Calculated properties

formula, space group, case, functional, result
intermetallic WMn2Ga, No. 225, "(110)-oriented surface, 8.3 Å slab", r²SCAN, density of states within about 0.2 eV of the Fermi energy 0.550 states/eV per atom; DOS spin polarization near E_F 6.91 %; maximum site-projected spin moment 3.741 μB
ordered OsSi0.5Ge0.5, No. 4, -, GGA-PBEsol, energy at which optical absorption first reaches 10 per micrometre 0.897 eV; reflectivity at 589 nm 48.77 %; real refractive index (589 nm) 4.718; real refractive index (193 nm) 3.074; imaginary part of the refractive index at 193 nm 2.950
intermetallic Sc3Pd2Ni, No. 164, "(10-10)-oriented surface, 7.9 Å slab", GGA-PBEsol, density of states within about 0.2 eV of the Fermi energy 0.870 states/eV per atom
BaMgPt2In, I-4m2, -, GGA-PBEsol, formation energy from the elements -0.7 eV per atom
lead tin mercury selenide Pb3Sn2HgSe6, No. 2, "substitutional Al on the Pb site (AlPb) (site 2 of 2), on 1 of 9 sublattice sites", PET-OMAD-S (machine-learned potential), substitution energy -0.3 eV
FePd9Ag2, P4/mmm, "neutral Fe-on-Ag antisite, 24-atom cell, from the pure elements", GGA-PBEsol, E_form -0.1 eV
intermetallic La3Ga, No. 194, "substitutional Si on the Ga site (SiGa), on 1 of 6 sublattice sites", GGA-PBEsol, density of states within about 0.4 eV of the Fermi energy 1.064 states/eV per atom
intermetallic Pd3Ag, No. 194, "(0001)-oriented surface, 4.6 Å slab", SOGGA, density of states within about 0.2 eV of the Fermi energy 1.414 states/eV per atom